DFT results

Within GAM, a neutral Ag vacancy in tetragonal AgCu5P [P4/mmm] (supercell size: 28 atoms) is found to have an average DOS within approximately ±0.4 eV of the Fermi level of 0.330 states/eV per atom.
A neutral P vacancy in monoclinic Y4AsPSe2 [P2/m] (supercell size: 32 atoms) was studied in GGA-PBEsol, where its average DOS within approximately ±0.4 eV of the Fermi level equals 0.370 states/eV per atom.
trigonal Mn2CoFe3 [P-3m1] was studied in GGA-PBEsol, where its average DOS within approximately ±0.4 eV of the Fermi level equals 1.345 states/eV per atom, its spin polarization near EF equals 25.60 %, its largest local spin magnetic moment μ_spin equals 2.052 μ_B, its spin-orbit-induced magnetic anisotropy energy (positive for an easy axis) equals 0.018 meV per atom, its E_MCA/V (easy axis positive) equals 0.275 MJ/m³ and its atomic orbital magnetic moment (most magnetic element) equals 0.043 μ_B.
Within GGA-PBEsol, Co substituting for Cu in Cu3AsS4 [P-43m] (1 in 12) is found to have an average DOS within approximately ±0.4 eV of the Fermi level of 0.425 states/eV per atom, a spin polarization near EF of -4.01 % and a largest local spin magnetic moment μ_spin of 1.296 μ_B.
Within BEEF-vdW, a neutral Ti vacancy (site 3 of 3) in rhombohedral Ti5Ga2N3 [R-3m] (supercell size: 40 atoms) is found to have an average DOS within approximately ±0.4 eV of the Fermi level of 0.440 states/eV per atom.
Within r2SCAN meta-GGA, a neutral Rh vacancy in cubic TaRhNi4 [F-43m] (supercell size: 24 atoms) is found to have an average DOS within approximately ±0.4 eV of the Fermi level of 1.014 states/eV per atom.
Ca substituting for Ag in cubic PtAg3 [Pm-3m] (1 in every 24 substituted) was studied in HSE06 hybrid DFT, where its average DOS within approximately ±0.4 eV of the Fermi level equals 0.207 states/eV per atom.
Within HISS, a neutral Ti vacancy (site 2 of 3) in orthorhombic NbTi3O8 [Pmm2] (supercell size: 24 atoms) (remark: doubtful: a missing or small moment may come from starting with too little spin, or none) is found to have an average DOS within approximately ±0.4 eV of the Fermi level of 0.355 states/eV per atom.
Fe substituting for Cr in A15 Cr3Rh [Pm-3n] (1 in 24) was studied in r2SCAN meta-GGA (remark: doubtful: the cells may be in different spin or electronic states, so their differences needn't come from the stated change), where its average DOS within approximately ±0.4 eV of the Fermi level equals 0.975 states/eV per atom.
Ag substituting for Pd (site 1 of 2) in D022 NbPd3 [I4/mmm] (1 in 27) was studied in HSE06 hybrid DFT, where its average DOS within approximately ±0.4 eV of the Fermi level equals 0.363 states/eV per atom.
Al substituting for Sn in AgCu4Sn [F-43m] (1 in 4) was studied in DFT-LDA, where its average DOS within approximately ±0.4 eV of the Fermi level equals 0.371 states/eV per atom.
monoclinic Ti3MoN4 [C2/m] was studied in SOGGA, where its average DOS within approximately ±0.4 eV of the Fermi level equals 0.469 states/eV per atom.
Within MS1, monoclinic AlTaNbW5 [Pm] is found to have an average DOS within approximately ±0.4 eV of the Fermi level of 0.638 states/eV per atom.
Within HSE06+D3(BJ), a neutral native Te interstitial in trigonal Hf2TaSe3Te3 [P3m1] (supercell size: 36 atoms) (remark: doubtful: a reported test of magnetic order or of stability may not show what is said of it) is found to have an average DOS within approximately ±0.4 eV of the Fermi level of 0.175 states/eV per atom.
Within rev-vdW-DF2, Te substituting for Se (site 3 of 3) in rhombohedral Sb4Se3 [R-3m] (doped with 16.7% tellurium) is found to have an average DOS within approximately ±0.4 eV of the Fermi level of 0.134 states/eV per atom.
Hf substituting for Zr in cubic ZrNbV4 [F-43m] (1 in every 4 substituted) was studied in r2SCAN meta-GGA, where its average DOS within approximately ±0.4 eV of the Fermi level equals 1.592 states/eV per atom.
Al substituting for In in tetragonal BaAg3In4 [P4/mmm] (doped with 6.25% aluminum) was studied in r²SCAN+SOC, where its average DOS within approximately ±0.4 eV of the Fermi level equals 0.428 states/eV per atom.
Ba2LiAg3In4 [P-4m2] was studied in GGA-PBEsol, where its average DOS within approximately ±0.4 eV of the Fermi level equals 0.658 states/eV per atom.
Within N12, a neutral Zr-on-In antisite defect in Heusler ZrAu2In (supercell size: 32 atoms) is found to have an average DOS within approximately ±0.4 eV of the Fermi level of 0.450 states/eV per atom.
P substituting for Se in trigonal TaMo3S7Se [P3m1] (1 in every 4 substituted) was studied in r²SCAN+D3(BJ)+SOC, where its average DOS within approximately ±0.4 eV of the Fermi level equals 0.266 states/eV per atom.
Within r²SCAN+SOC, hexagonal ZrNi2Sb [P63/mmc] is found to have an average DOS within approximately ±0.4 eV of the Fermi level of 0.600 states/eV per atom.
Within r2SCAN meta-GGA, Re substituting for Mn in cubic MnAl [Pm-3m] (1 in every 16 substituted) is found to have an average DOS within approximately ±0.4 eV of the Fermi level of 0.503 states/eV per atom, a spin polarization near EF of -38.08 %, a M_tot per cell of 49.01 μ_B and a largest local spin magnetic moment μ_spin of 3.505 μ_B.
Re substituting for Sn in delta-AuSn (1 in every 16 substituted) was studied in r²SCAN+rVV10, where its average DOS within approximately ±0.4 eV of the Fermi level equals 0.369 states/eV per atom, its spin polarization near EF equals -3.16 % and its largest local spin magnetic moment μ_spin equals 2.523 μ_B.
RuNiGaAl [Pmmm] was studied in vdW-DF3-opt1, where its average DOS within approximately ±0.4 eV of the Fermi level equals 0.336 states/eV per atom.
Within r²SCAN+SOC, Lu substituting for Y in tetragonal Y2Pt2Bi [P4/mbm] (1 in every 12 substituted) (remark: doubtful) is found to have an average DOS within approximately ±0.4 eV of the Fermi level of 0.400 states/eV per atom.
cubic Ba3Bi4O12 [Im-3] was studied in HSE03, where its average DOS within approximately ±0.4 eV of the Fermi level equals 0.067 states/eV per atom.
A neutral native Nb interstitial in cubic Ti3NbN [Pm-3m] (supercell size: 35 atoms) was studied in r2SCAN meta-GGA, where its average DOS within approximately ±0.4 eV of the Fermi level equals 0.731 states/eV per atom.
A neutral Si-on-Co antisite defect in tetragonal SrCoSi [P4/nmm] (supercell size: 24 atoms) was studied in GGA-PBEsol, where its average DOS within approximately ±0.4 eV of the Fermi level equals 0.656 states/eV per atom.
Sb substituting for Ge (site 1 of 11) in monoclinic SnGe11 [Pm] (1 in every 44 substituted) was studied in HSE12s (remark: doubtful), where its average DOS within approximately ±0.4 eV of the Fermi level equals 0.108 states/eV per atom.
Bi substituting for Ta (site 1 of 2) in 4Hb-TaSe2 (1 in every 16 substituted) was studied in r²SCAN+D3(BJ) (remark: doubtful: the cells may differ in a second way, such as a distortion that only some of them made, so their differences needn't come from the stated change), where its average DOS within approximately ±0.4 eV of the Fermi level equals 0.462 states/eV per atom.
Within optB88-vdW, a neutral interstitial B atom in tetragonal Sc2Pd2Ag [P4/mbm] (supercell size: 30 atoms) is found to have an average DOS within approximately ±0.4 eV of the Fermi level of 0.630 states/eV per atom.
Within r²SCAN-L, Sn substituting for Ga (next to 8 Ga and 4 La) in LaScGa6 [P4/mmm] (1 in 24) is found to have an average DOS within approximately ±0.4 eV of the Fermi level of 0.434 states/eV per atom.